Computed values

Q: What does r2SCAN give for Al3Hf2V (R-3m)?
A: The shear modulus is 104 GPa and the Young's modulus is 245 GPa.